Relaxed structures from a DFT study of aniline adsorbed on Pt(111), with a quarter layer of O in fcc hollows (2×2)

They can include metastable forms and reference structures, such as a clean host or a free molecule. Learned potentials proposed many of the starting structures, and made any amorphous part.

A slab (C6H7NO4Pt64), relaxed in r2SCAN+rVV10 with the first 32 atoms held:
82
Lattice="11.1024 0 0 -5.5512 9.615 0 0 0 29" pbc="T T F"
Pt 0 1.603 5
Pt 2.776 1.603 5
Pt 5.551 1.603 5
Pt 8.327 1.603 5
Pt -1.388 4.006 5
Pt 1.388 4.006 5
Pt 4.163 4.006 5
Pt 6.939 4.006 5
Pt -2.776 6.41 5
Pt 0 6.41 5
Pt 2.776 6.41 5
Pt 5.551 6.41 5
Pt -4.163 8.814 5
Pt -1.388 8.814 5
Pt 1.388 8.814 5
Pt 4.163 8.814 5
Pt 1.388 0.801 7.266
Pt 4.163 0.801 7.266
Pt 6.939 0.801 7.266
Pt 9.715 0.801 7.266
Pt 0 3.205 7.266
Pt 2.776 3.205 7.266
Pt 5.551 3.205 7.266
Pt 8.327 3.205 7.266
Pt -1.388 5.609 7.266
Pt 1.388 5.609 7.266
Pt 4.163 5.609 7.266
Pt 6.939 5.609 7.266
Pt -2.776 8.012 7.266
Pt 0 8.012 7.266
Pt 2.776 8.012 7.266
Pt 5.551 8.012 7.266
Pt 1.381 2.357 9.523
Pt 4.207 2.394 9.512
Pt 9.712 2.395 9.461
Pt -2.768 4.819 9.476
Pt 0.062 4.789 9.517
Pt 5.539 4.78 9.542
Pt 1.431 7.173 9.494
Pt -2.737 9.566 9.489
Pt 0.028 9.591 9.536
Pt 2.807 9.575 9.497
Pt 5.568 9.56 9.498
Pt 6.978 2.385 9.59
Pt 2.808 4.741 9.617
Pt -4.147 7.213 9.585
Pt -1.376 7.197 9.605
Pt 4.214 7.176 9.611
Pt 2.832 1.512 11.695
Pt 0.01 1.594 11.675
Pt -1.353 4.003 11.718
Pt 8.291 1.583 11.806
Pt 6.997 3.925 11.781
Pt 2.771 6.335 11.84
Pt 0.081 6.352 11.825
Pt 1.446 8.721 11.774
Pt 5.578 1.517 11.87
Pt 1.369 3.949 11.899
Pt -2.655 6.415 11.85
Pt 5.521 6.375 11.881
Pt -1.27 8.722 11.904
Pt 4.175 8.661 11.891
Pt -4.105 8.832 11.888
Pt 4.128 3.896 12.032
O 9.745 0.749 12.977
O 7.005 5.552 13.003
C 2.71 1.258 13.726
O 1.202 3.246 13.811
N 1.702 0.196 13.886
C 5.19 1.665 13.911
O -1.289 9.015 13.91
C 4.889 3.097 14.044
C 3.566 3.583 14.117
H 0.789 0.547 14.17
C 4.045 0.725 14.276
C 2.368 2.657 14.296
H 5.706 3.764 14.3
H 6.126 1.376 14.392
H 3.398 4.578 14.52
H -3.506 9.063 14.487
H 3.96 0.71 15.384
H 2.209 2.546 15.389

A slab (C6H7NO4Pt64), relaxed in r2SCAN+rVV10 with the first 32 atoms held:
82
Lattice="11.1024 0 0 -5.5512 9.615 0 0 0 29" pbc="T T F"
Pt 0 1.603 5
Pt 2.776 1.603 5
Pt 5.551 1.603 5
Pt 8.327 1.603 5
Pt -1.388 4.006 5
Pt 1.388 4.006 5
Pt 4.163 4.006 5
Pt 6.939 4.006 5
Pt -2.776 6.41 5
Pt 0 6.41 5
Pt 2.776 6.41 5
Pt 5.551 6.41 5
Pt -4.163 8.814 5
Pt -1.388 8.814 5
Pt 1.388 8.814 5
Pt 4.163 8.814 5
Pt 1.388 0.801 7.266
Pt 4.163 0.801 7.266
Pt 6.939 0.801 7.266
Pt 9.715 0.801 7.266
Pt 0 3.205 7.266
Pt 2.776 3.205 7.266
Pt 5.551 3.205 7.266
Pt 8.327 3.205 7.266
Pt -1.388 5.609 7.266
Pt 1.388 5.609 7.266
Pt 4.163 5.609 7.266
Pt 6.939 5.609 7.266
Pt -2.776 8.012 7.266
Pt 0 8.012 7.266
Pt 2.776 8.012 7.266
Pt 5.551 8.012 7.266
Pt -1.374 2.394 9.477
Pt 4.192 2.392 9.544
Pt -2.734 4.81 9.478
Pt 0.072 4.792 9.528
Pt 5.548 4.768 9.523
Pt -4.137 7.168 9.493
Pt 1.421 7.186 9.489
Pt -2.736 9.605 9.523
Pt 0.015 9.606 9.548
Pt 2.797 9.583 9.498
Pt 5.562 9.577 9.484
Pt 1.389 2.362 9.555
Pt 6.981 2.384 9.586
Pt 2.811 4.75 9.593
Pt -1.375 7.229 9.614
Pt 4.215 7.187 9.589
Pt 0.059 1.589 11.729
Pt -1.324 4.006 11.733
Pt -4.133 8.773 11.714
Pt 2.779 1.542 11.848
Pt 8.311 1.594 11.8
Pt 7.03 3.946 11.757
Pt -2.642 6.443 11.83
Pt 0.075 6.381 11.818
Pt 2.765 6.359 11.806
Pt 5.529 6.399 11.838
Pt 1.416 8.748 11.77
Pt 5.561 1.536 11.877
Pt 1.406 3.97 11.92
Pt 4.166 8.679 11.871
Pt 4.181 3.942 11.966
Pt -1.336 8.798 11.969
O 9.749 0.752 12.978
O 7.015 5.588 12.973
C 5.259 1.724 13.933
O 1.404 3.603 13.906
C 2.739 1.53 14.001
C 5.078 3.173 14.012
O -1.409 9.15 13.96
C 3.817 3.811 14.081
H 5.963 3.774 14.192
C 4.081 0.869 14.372
H 0.756 1.134 14.353
H 6.2 1.386 14.367
C 2.574 3.016 14.392
H 3.788 4.836 14.442
H -3.758 9.381 14.381
N 1.693 0.771 14.48
H 4.102 0.814 15.479
H 2.455 3.027 15.494

A slab (O4Pt64), relaxed in r2SCAN+rVV10 with the first 32 atoms held:
68
Lattice="11.1024 0 0 -5.5512 9.615 0 0 0 25" pbc="T T F"
Pt 0 1.603 5
Pt 2.776 1.603 5
Pt 5.551 1.603 5
Pt 8.327 1.603 5
Pt -1.388 4.006 5
Pt 1.388 4.006 5
Pt 4.163 4.006 5
Pt 6.939 4.006 5
Pt -2.776 6.41 5
Pt 0 6.41 5
Pt 2.776 6.41 5
Pt 5.551 6.41 5
Pt -4.163 8.814 5
Pt -1.388 8.814 5
Pt 1.388 8.814 5
Pt 4.163 8.814 5
Pt 1.388 0.801 7.266
Pt 4.163 0.801 7.266
Pt 6.939 0.801 7.266
Pt 9.715 0.801 7.266
Pt 0 3.205 7.266
Pt 2.776 3.205 7.266
Pt 5.551 3.205 7.266
Pt 8.327 3.205 7.266
Pt -1.388 5.609 7.266
Pt 1.388 5.609 7.266
Pt 4.163 5.609 7.266
Pt 6.939 5.609 7.266
Pt -2.776 8.012 7.266
Pt 0 8.012 7.266
Pt 2.776 8.012 7.266
Pt 5.551 8.012 7.266
Pt -1.33 2.369 9.513
Pt 4.217 2.382 9.498
Pt 0.052 4.772 9.498
Pt 2.792 4.771 9.529
Pt 5.598 4.785 9.492
Pt -4.105 7.165 9.497
Pt 1.438 7.185 9.484
Pt -5.498 9.61 9.545
Pt -2.714 9.586 9.499
Pt 0.046 9.594 9.514
Pt 2.83 9.591 9.497
Pt 1.444 2.352 9.604
Pt 6.987 2.376 9.604
Pt -2.705 4.764 9.561
Pt -1.361 7.197 9.574
Pt 4.246 7.199 9.575
Pt -4.059 8.713 11.727
Pt 2.817 1.601 11.796
Pt 8.336 1.586 11.827
Pt -1.365 4.01 11.768
Pt 4.25 3.991 11.757
Pt 0.127 6.372 11.777
Pt 2.838 6.377 11.808
Pt 5.559 6.409 11.843
Pt 1.466 8.75 11.757
Pt 0.171 1.475 11.908
Pt 5.677 1.588 11.874
Pt 6.972 3.904 11.869
Pt 1.571 4.083 11.894
Pt -2.611 6.42 11.889
Pt -1.291 8.687 11.867
Pt 4.201 8.668 11.854
O 9.725 0.704 12.99
O 4.232 0.758 12.981
O 0.085 3.251 12.953
O 7.009 5.576 12.979

A slab (C6H7NO4Pt64), relaxed in rev-vdW-DF2 with the first 32 atoms held:
82
Lattice="11.1835 0 0 -5.5917 9.6852 0 0 0 29.2117" pbc="T T F"
Pt 0 1.615 5.037
Pt 2.796 1.615 5.037
Pt 5.591 1.615 5.037
Pt 8.388 1.615 5.037
Pt -1.398 4.035 5.037
Pt 1.398 4.035 5.037
Pt 4.193 4.035 5.037
Pt 6.99 4.035 5.037
Pt -2.796 6.457 5.037
Pt 0 6.457 5.037
Pt 2.796 6.457 5.037
Pt 5.592 6.457 5.037
Pt -4.193 8.878 5.037
Pt -1.398 8.878 5.037
Pt 1.398 8.878 5.037
Pt 4.193 8.878 5.037
Pt 1.398 0.807 7.319
Pt 4.193 0.807 7.319
Pt 6.99 0.807 7.319
Pt 9.786 0.807 7.319
Pt 0 3.228 7.319
Pt 2.796 3.228 7.319
Pt 5.592 3.228 7.319
Pt 8.388 3.228 7.319
Pt -1.398 5.65 7.319
Pt 1.398 5.65 7.319
Pt 4.193 5.65 7.319
Pt 6.99 5.65 7.319
Pt -2.796 8.07 7.319
Pt 0 8.07 7.319
Pt 2.796 8.07 7.319
Pt 5.592 8.07 7.319
Pt 9.778 2.415 9.53
Pt -2.791 4.856 9.545
Pt 1.388 2.382 9.59
Pt 4.234 2.417 9.579
Pt 0.057 4.827 9.584
Pt 5.576 4.821 9.609
Pt 1.436 7.23 9.561
Pt -4.183 7.268 9.645
Pt -2.762 9.641 9.556
Pt 5.606 9.637 9.566
Pt 0.022 9.666 9.603
Pt 2.821 9.652 9.565
Pt 7.023 2.408 9.655
Pt 2.825 4.783 9.679
Pt 4.237 7.236 9.675
Pt -1.39 7.254 9.668
Pt 2.848 1.531 11.774
Pt 0.003 1.616 11.76
Pt -1.368 4.04 11.799
Pt 5.616 1.536 11.946
Pt 8.348 1.601 11.891
Pt 7.042 3.962 11.861
Pt 0.074 6.405 11.9
Pt 2.79 6.389 11.918
Pt -2.685 6.47 11.928
Pt 1.448 8.792 11.853
Pt 1.375 3.986 11.977
Pt 5.558 6.433 11.96
Pt 4.201 8.737 11.964
Pt -1.287 8.794 11.98
Pt -4.139 8.909 11.963
Pt 4.154 3.931 12.108
O 9.811 0.758 13.074
O 7.05 5.601 13.097
C 2.729 1.274 13.821
O 1.215 3.268 13.906
N 1.72 0.216 13.988
C 5.218 1.683 14.001
O -1.306 9.093 14.005
C 4.918 3.118 14.134
C 3.591 3.609 14.206
H 0.797 0.567 14.275
C 4.071 0.742 14.367
C 2.392 2.68 14.389
H 5.742 3.787 14.397
H 6.161 1.389 14.483
H 3.423 4.609 14.618
H -3.525 9.138 14.583
H 3.989 0.727 15.485
H 2.233 2.57 15.491

A slab (C6H7NO4Pt64), relaxed in vdW-DF2 with the first 32 atoms held:
82
Lattice="11.6431 0 0 -5.8215 10.0832 0 0 0 30.4123" pbc="T T F"
Pt 0 1.681 5.244
Pt 2.911 1.681 5.244
Pt 5.821 1.681 5.244
Pt 8.732 1.681 5.244
Pt -1.456 4.201 5.244
Pt 1.456 4.201 5.244
Pt 4.366 4.201 5.244
Pt 7.277 4.201 5.244
Pt -2.911 6.722 5.244
Pt 0 6.722 5.244
Pt 2.911 6.722 5.244
Pt 5.821 6.722 5.244
Pt -4.366 9.243 5.244
Pt -1.456 9.243 5.244
Pt 1.456 9.243 5.244
Pt 4.366 9.243 5.244
Pt 1.456 0.84 7.62
Pt 4.366 0.84 7.62
Pt 7.277 0.84 7.62
Pt 10.188 0.84 7.62
Pt 0 3.361 7.62
Pt 2.911 3.361 7.62
Pt 5.821 3.361 7.62
Pt 8.732 3.361 7.62
Pt -1.456 5.882 7.62
Pt 1.456 5.882 7.62
Pt 4.366 5.882 7.62
Pt 7.277 5.882 7.62
Pt -2.911 8.402 7.62
Pt 0 8.402 7.62
Pt 2.911 8.402 7.62
Pt 5.821 8.402 7.62
Pt 10.174 2.51 9.928
Pt -2.87 5.052 9.933
Pt 1.466 7.539 9.938
Pt 7.288 7.503 9.942
Pt 5.801 10.038 9.937
Pt 5.815 0.001 10.031
Pt 1.445 2.475 10.021
Pt 4.384 2.502 10.002
Pt 0.079 5.013 10.01
Pt 2.934 4.978 10.036
Pt 5.809 4.999 9.98
Pt 4.399 7.531 10.04
Pt 2.914 10.048 9.965
Pt -2.895 10.073 9.976
Pt 7.291 2.488 10.055
Pt -1.452 7.607 10.116
Pt -4.397 9.171 12.245
Pt 0.052 1.661 12.279
Pt 7.353 4.1 12.323
Pt -1.404 4.198 12.3
Pt 1.441 9.151 12.346
Pt 2.889 1.589 12.425
Pt 8.656 1.685 12.39
Pt 2.868 6.645 12.367
Pt 0.06 6.665 12.406
Pt -2.773 6.767 12.425
Pt 5.787 1.592 12.512
Pt 1.465 4.146 12.539
Pt 4.344 4.115 12.496
Pt 5.716 6.712 12.451
Pt 4.297 9.031 12.51
Pt -1.437 9.205 12.591
O 10.191 0.774 13.488
O 7.32 5.843 13.485
O 1.643 3.789 14.596
O -1.611 9.596 14.64
C 2.879 1.615 14.697
C 5.438 1.681 14.695
C 4.131 3.849 14.723
C 5.351 3.118 14.787
H 6.271 3.672 14.924
C 4.196 0.868 15.074
H 6.358 1.249 15.08
H 0.864 1.378 15.06
C 2.819 3.135 15.057
H 4.163 4.876 15.074
H -4.041 10.006 15.081
N 1.77 0.935 15.168
H 4.193 0.787 16.178
H 2.718 3.172 16.159

A slab (O4Pt64), relaxed in vdW-DF2 with the first 32 atoms held:
68
Lattice="11.6431 0 0 -5.8215 10.0832 0 0 0 30.4123" pbc="T T F"
Pt 0 1.681 5.244
Pt 2.911 1.681 5.244
Pt 5.821 1.681 5.244
Pt 8.732 1.681 5.244
Pt -1.456 4.201 5.244
Pt 1.456 4.201 5.244
Pt 4.366 4.201 5.244
Pt 7.277 4.201 5.244
Pt -2.911 6.722 5.244
Pt 0 6.722 5.244
Pt 2.911 6.722 5.244
Pt 5.821 6.722 5.244
Pt -4.366 9.243 5.244
Pt -1.456 9.243 5.244
Pt 1.456 9.243 5.244
Pt 4.366 9.243 5.244
Pt 1.456 0.84 7.62
Pt 4.366 0.84 7.62
Pt 7.277 0.84 7.62
Pt 10.188 0.84 7.62
Pt 0 3.361 7.62
Pt 2.911 3.361 7.62
Pt 5.821 3.361 7.62
Pt 8.732 3.361 7.62
Pt -1.456 5.882 7.62
Pt 1.456 5.882 7.62
Pt 4.366 5.882 7.62
Pt 7.277 5.882 7.62
Pt -2.911 8.402 7.62
Pt 0 8.402 7.62
Pt 2.911 8.402 7.62
Pt 5.821 8.402 7.62
Pt 1.516 7.53 9.929
Pt -1.356 2.455 10.003
Pt 4.44 2.491 9.951
Pt -2.82 4.979 10.032
Pt 0.068 4.97 9.959
Pt 2.942 4.993 9.978
Pt 5.898 5.014 9.955
Pt -4.285 7.489 9.95
Pt -1.411 7.527 10.035
Pt 4.469 7.547 10.036
Pt -2.837 10.043 9.962
Pt -5.741 10.07 10.03
Pt 0.048 10.059 9.98
Pt 2.99 10.059 9.953
Pt 1.526 2.452 10.089
Pt 7.351 2.481 10.056
Pt 2.974 1.691 12.338
Pt -1.423 4.14 12.334
Pt 4.5 4.192 12.312
Pt 0.166 6.637 12.328
Pt -4.22 9.039 12.284
Pt 1.554 9.155 12.309
Pt 8.757 1.677 12.404
Pt 2.993 6.662 12.374
Pt 6.019 1.655 12.497
Pt 7.331 4.036 12.479
Pt 1.712 4.274 12.518
Pt -2.64 6.693 12.532
Pt 5.806 6.735 12.469
Pt -1.319 9.038 12.491
Pt 4.398 9.052 12.454
Pt 0.383 1.34 12.809
O 4.455 0.782 13.498
O 0.12 3.336 13.455
O 7.373 5.825 13.5
O 10.182 0.717 13.553
